Simulation summary

zinc-blende GaAs [F-43m], vacancy of As next to interstitial H, charge +2, C3v symmetry, local vibrational mode: the highest of 2, mainly a stretch of Ga-H / r²SCAN / single-mode anharmonic fundamental ν_01 1544 cm-1 / anharmonic first-overtone frequency 2989 cm-1 / anharmonically corrected fundamental band position after H-to-D exchange 1119 cm-1 / frequency ratio r = ω_H/ω_D including anharmonicity 1.379 / percentage change in wavenumber from harmonic to anharmonic -6.0 %